{"formula": "Si3GeSn2", "sg": "No. 44", "case": "-1.5% [010] uniaxial strain", "xc": "GGA-PBEsol", "density of states within about 0.2 eV of the Fermi level [states/eV per atom]": 0.073, "energy relative to the unstrained cell [meV/atom]": 1.816, "uniaxial stress, positive in tension [GPa]": -1.584}
{"formula": "IrPd2NiGe2", "sg": "P-4m2", "xc": "GGA-PBEsol", "density of states within about 0.2 eV of the Fermi level [states/eV per atom]": 0.390}
{"formula": "SiC", "sg": "P-6m2", "xc": "rev-vdW-DF2", "density of states within about 0.2 eV of the Fermi level [states/eV per atom]": 0.285, "mean Fermi velocity [10⁵ m/s]": 10.85, "energy relative to the R3m structure [meV/atom]": 1380}
{"formula": "TiTaSiGe", "sg": "No. 59", "xc": "LAK", "density of states within about 0.2 eV of the Fermi level [states/eV per atom]": 0.409}
{"formula": "NiCuSn2", "sg": "No. 58", "xc": "WC", "density of states within about 0.2 eV of the Fermi level [states/eV per atom]": 0.417}
{"formula": "Ag", "observed": "shear modulus 27 GPa (isotropic), Young's modulus 76 GPa (fcc, 293 K), C11 124 GPa (single crystal, 300 K), C12 90.7 GPa (single crystal)", "xc": "LDA", "density of states within about 0.2 eV of the Fermi level [states/eV per atom]": 0.256, "mean Fermi velocity [10⁵ m/s]": 14.45, "shear modulus (Hill average) [GPa]": 37.93, "Young's modulus (Hill average) [GPa]": 104.1, "elastic constant C11 [GPa]": 161.8, "elastic constant C12 [GPa]": 121.8}
{"formula": "AgIn", "sg": "No. 123", "xc": "PBE+D3(BJ)", "density of states within about 0.2 eV of the Fermi level [states/eV per atom]": 0.336, "mean Fermi velocity [10⁵ m/s]": 12.07}
{"formula": "CrTiHfN3", "sg": "P3m1", "xc": "GGA-PBEsol", "density of states within about 0.2 eV of the Fermi level [states/eV per atom]": 0.405, "spin polarisation near the Fermi level [%]": 7.11, "largest spin moment on one atom [μB]": 1.875}
{"formula": "Hg2PF", "sg": "R3m", "case": "at 1.5 GPa", "xc": "optB88-vdW", "density of states within about 0.2 eV of the Fermi level [states/eV per atom]": 0.209}
{"formula": "antifluorite Be2Si", "xc": "RPBE+D3", "density of states within about 0.2 eV of the Fermi level [states/eV per atom]": 0.138}
{"formula": "W2MoCrN4", "sg": "P-3m1", "case": "+1.5% uniaxial strain along [11-20]", "xc": "WC", "remark": "doubtful", "density of states within about 0.2 eV of the Fermi level [states/eV per atom]": 0.458}
{"formula": "TaGe", "sg": "No. 109", "xc": "LDA", "density of states within about 0.2 eV of the Fermi level [states/eV per atom]": 0.848, "mean Fermi velocity [10⁵ m/s]": 2.417}
{"formula": "In2AlNAs2", "sg": "P3m1", "case": "at 4.5 GPa", "xc": "LDA", "density of states within about 0.2 eV of the Fermi level [states/eV per atom]": 0.191}
{"formula": "In3GaAsBi3", "sg": "Pmm2", "case": "on the lattice of In3GaAsSb3", "xc": "LDA", "remark": "doubtful", "density of states within about 0.2 eV of the Fermi level [states/eV per atom]": 0.105}
{"formula": "ZrTi", "sg": "No. 221", "case": "at 15 GPa", "xc": "GGA-PBE", "density of states within about 0.2 eV of the Fermi level [states/eV per atom]": 1.687, "mean Fermi velocity [10⁵ m/s]": 3.710}
{"formula": "MgScPtSi", "sg": "No. 186", "case": "-4.5% [1-100] uniaxial strain", "xc": "r²SCAN", "density of states within about 0.2 eV of the Fermi level [states/eV per atom]": 0.375}
{"formula": "TaNbN2", "sg": "No. 156", "xc": "WC", "density of states within about 0.2 eV of the Fermi level [states/eV per atom]": 0.252, "mean Fermi velocity [10⁵ m/s]": 3.218}
{"formula": "bcc Sb", "xc": "PBE+D3(BJ)", "density of states within about 0.2 eV of the Fermi level [states/eV per atom]": 0.603, "mean Fermi velocity [10⁵ m/s]": 14.64, "energy relative to the R-3m structure [meV/atom]": 169.3}
{"formula": "TlSe", "sg": "P63/mmc", "case": "started as wurtzite", "xc": "LDA", "density of states within about 0.2 eV of the Fermi level [states/eV per atom]": 0.453, "mean Fermi velocity [10⁵ m/s]": 5.898, "energy relative to the I4/mcm structure [meV/atom]": 72.95}
{"formula": "Pd", "xc": "WC", "density of states within about 0.2 eV of the Fermi level [states/eV per atom]": 2.129, "mean Fermi velocity [10⁵ m/s]": 2.991}
{"formula": "Fe2STe", "case": "two-dimensional crystal, uniaxial strain of +1.2% in the sheet plane, transverse to the shortest primitive vector", "xc": "MS2", "density of states within about 0.2 eV of the Fermi level [states/eV per atom]": 0.704}
{"formula": "MgScInC", "sg": "No. 187", "xc": "GGA-PBEsol", "density of states within about 0.2 eV of the Fermi level [states/eV per atom]": 0.522}
{"formula": "SnCd2Se2Te", "sg": "No. 156", "xc": "GGA-PBEsol", "density of states within about 0.2 eV of the Fermi level [states/eV per atom]": 0.143}
{"formula": "Ag2Cu3InSn2", "sg": "No. 6", "case": "+2% strain along [010], no Poisson relaxation", "xc": "GGA-PBEsol", "density of states within about 0.2 eV of the Fermi level [states/eV per atom]": 0.315}
{"formula": "Ba2MnCoO6", "sg": "No. 123", "xc": "GGA-PBEsol", "density of states within about 0.2 eV of the Fermi level [states/eV per atom]": 0.580, "spin polarisation near the Fermi level [%]": 24.10, "largest spin moment on one atom [μB]": 2.405}
{"formula": "WMoN2", "sg": "P63/mmc", "case": "+1.5% biaxial strain in the (0001) plane", "xc": "GGA-PBE", "density of states within about 0.2 eV of the Fermi level [states/eV per atom]": 0.378, "energy relative to the unstrained cell [meV/atom]": 9.886, "mean in-plane stress, positive in tension [GPa]": 9.938}
{"formula": "Ru2RhNi", "sg": "No. 47", "xc": "WC", "density of states within about 0.2 eV of the Fermi level [states/eV per atom]": 1.377, "mean Fermi velocity [10⁵ m/s]": 3.218}
{"formula": "TaMoC2", "sg": "No. 123", "case": "+2% [110] uniaxial strain", "xc": "GGA-PBE", "density of states within about 0.2 eV of the Fermi level [states/eV per atom]": 0.478, "energy relative to the unstrained cell [meV/atom]": 7.937, "uniaxial stress, positive in tension [GPa]": 11.54}
{"formula": "NiCuAl", "sg": "I4mm", "case": "-1% biaxial strain in the (100) plane", "xc": "RPBE", "density of states within about 0.2 eV of the Fermi level [states/eV per atom]": 0.449, "mean Fermi velocity [10⁵ m/s]": 6.555}
{"formula": "ReTe2", "case": "sheet", "xc": "GGA-PBEsol", "density of states within about 0.2 eV of the Fermi level [states/eV per atom]": 0.707}
{"formula": "NiCu7", "sg": "No. 65", "case": "at 4 GPa", "xc": "LDA", "density of states within about 0.2 eV of the Fermi level [states/eV per atom]": 0.369}
{"formula": "TiTa2Nb2Ru5", "sg": "No. 123", "xc": "LDA", "density of states within about 0.2 eV of the Fermi level [states/eV per atom]": 0.902}